{"compound": "reaction of the OH⁻ anion with In(OH)2(H2O)–PH2 (model compound for InP) that cleaves the In–P linkage in water", "system": "1 further explicit water, etchant at 1 mol/L, a second alternative to the lowest path found, hydrolysis", "method": "r2SCAN-D4/SMD//B3LYP-D4", "remark": "this method missed its lab check; the metal has fewer neighbors than in many solids, so may react far more easily than its film; the metal may hold too few waters; with so few waters the barrier may be far off; ωB97M-V's barriers on metals are below measured ones", "Gibbs energy barrier at 25 °C (largest rise from the reactants or any minimum reached first) [kJ/mol]": 109.3}
{"compound": "interstitial N at the θ-CuAl2 (112)[1-10] symmetric tilt grain boundary", "system": "boundary loaded with 1.21 solute atoms per nm²", "method": "LAK + Landauer transport", "remark": "the same calculation in r2SCAN missed its lab check on pure metals' clean boundaries; may include another fault beside the boundary; a lower structure may exist; may not be converged", "specific resistance added to the clean boundary's [fΩ m²]": 0.162, "specific resistance [fΩ m²]": 0.774, "mean electron reflection probability [%]": 43.0, "Landauer conductance per area [×10¹⁵ S/m²]": 0.5554}